Simulation summary

Within DFT (PBEsol), Mg6Si2NF (Fm-3m) is found to have a bulk modulus B_0 of 72 GPa.
CSe2 (Cmce) was studied in rVV10, where its bulk modulus B_0 equals 10 GPa.
the Lu-Cu-Ni-In compound LuCu2Ni2In (P-4m2) was studied in PET-OMat-S (machine-learned potential), where its bulk modulus B_0 equals 119 GPa.
Within DFT-LDA, CoCN2 (P6_3/mmc) is found to have a bulk modulus B_0 of 208 GPa.
Within PET-OMAD-S (machine-learned potential), the Mo-Ru compound Mo2Ru3 (P3m1) is found to have a bulk modulus B_0 of 287 GPa.
ordered Zn0.375Cd0.625Se0.5Te0.5 (Cm) was studied in PET-OMat-S (machine-learned potential), where its bulk modulus B_0 equals 41 GPa.
Within SevenNet-l3i5+D3(BJ) (machine-learned potential), the potassium silver bromide K2Ag3Br5 (C2/m) is found to have a bulk modulus B_0 of 25 GPa.
the ruthenium gallium fluoride RuGaF6 (R-3) was studied in hybrid DFT (HSE06), where its bulk modulus B_0 equals 39 GPa.